trigonal Hf5InB8Bi(0001) [P3m1, trigonal] by r²SCAN → surface energy per unit area 0.1 J/m^2
rhombohedral LuZr2As3 [R-3m, rhombohedral] by r²SCAN → bulk modulus 110 GPa
cubic Pt6InSb [Fm-3m, cubic] by r²SCAN → ρ 17.87 g cm⁻³, E_coh 5.20 eV per atom, density of states at the Fermi level 0.415 per eV per atom
cubic ThMnCu4(100) [F-43m, cubic] by r²SCAN → surface energy per unit area 1.6 J/m^2